Simulation summary

At the HSE06 level, the Se_N substitutional at a three-Al-backed N dangling-bond site near the Al2O3/Al0.25Ga0.75N(0001) interface (N-face Al0.25Ga0.75N(000-1)/Al2O3, interface no. 2, 1.3 Å on the Al0.25Ga0.75N side) (remark: one site in one model) shows a net spin polarization N↑ − N↓ in charge state +1 of 1 μ_B, a closest-neighbor bond length of the Se atom, to Al, charge state +1 of 2.316 Å, an intrinsic atomic orbital charge, Se atom, q = +1 of -0.18 e and a Hirshfeld spin moment of the N atom carrying the most spin, charge state +1 of 0.71 μ_B.
At the HSE06 level, a Si vacancy near the interface of SiO2 on 4H-SiC(11-20) (5.3 Å into the 4H-SiC from interface 1, at a site bonded to 4 C) (remark: one site in one model) shows a net spin polarization N↑ − N↓ in charge state -3 of 1 μ_B, a minimum C–C distance across the vacancy (q = -3) of 3.33 Å and a Hirshfeld spin moment of the C atom carrying the most spin, charge state -3 of 0.55 μ_B.
At the HSE06 level, Ge on Hf's site near the interface of amorphous HfO2 on amorphous SiO2 (0.1 Å into the amorphous HfO2 from interface 2, at a site bonded to 7 O) (remark: one site in one model) shows a net spin polarization N↑ − N↓ in charge state +2 of 0.00 μ_B, a closest-neighbor bond length of the Ge atom, to O, charge state +2 of 1.720 Å and an intrinsic atomic orbital charge, Ge atom, q = +2 of 1.65 e.
According to HSE06, a near-interface Ge vacancy in SiO2/Si0.75Ge0.25(001) (Si0.75Ge0.25 pseudomorphic to Si) (in the Si0.75Ge0.25, 6.1 Å away from interface 2, site bonded to 1 germanium and 3 silicon atoms) (remark: one site in one model) has a net spin polarization N↑ − N↓ in charge state 0 of 0.00 μ_B and a shortest Si-Ge distance across the vacancy in charge state 0 of 2.84 Å.